transition-state theory on optB88-vdW//r2SCAN+rVV10 gives the reaction O-H* + WCl5 → O-WCl4* + HCl at a full inhibitor layer of bis(dimethylamino)dimethylsilane (bound by SiMe2(NMe2)2 + H* → SiC4H12N* + C2H7N; 2.1 per nm²) on amorphous SiO2 with 4.1 OH per nm² (1.45 nm² cell, gas at 10 Pa) (remark: not checked against measurements; one patch of a glass that a learned potential made; the slab has a lower form; with estimated vibrations) a Arrhenius activation energy of desorption of the gaseous product (400 °C) of 0.35 eV and a log10 of the rate constant of desorption of the gaseous product in s⁻¹ (400 °C) of 12.9.